{"compound": "orthorhombic NiSi", "space_group": "#62", "system": "freestanding 1.28-nm-thick (100)-oriented thin film, 20 atomic layers, Si termination top and bottom, bulk-truncated d12(Si–Ni) = 0.87 Å, ordered Cl adatoms (5.4 nm⁻²) on the top face only, 300 K, I ∥ [010], site-projected within atomic spheres", "method": "DFT-r2SCAN", "share of the ballistic conductance (layer 12 from the top, Si) [%]": 1.5, "share of the ballistic conductance (layer 13 from the top, Si) [%]": 1.5, "share of the ballistic conductance (layer 14 from the top, Ni) [%]": 6.9, "share of the ballistic conductance (layer 15 from the top, Ni) [%]": 7.2, "share of the ballistic conductance (layer 16 from the top, Si) [%]": 2.1, "share of the ballistic conductance (layer 17 from the top, Si) [%]": 1.7}
{"compound": "hexagonal Ti", "space_group": "#194", "system": "isolated [10-10] wire in vacuum, 0.78 nm in diameter,, 14-atom repeat unit, axial transport at 300 K, atomic-sphere projection", "method": "DFT-r2SCAN", "remark": "partly reconstructed from the ideal cut; a lower magnetic state may have been missed; magnetic here, unlike the bulk, perhaps spuriously; functionals differ widely on its moments", "share of the ballistic conductance (on the undercoordinated atoms) [%]": 96.0}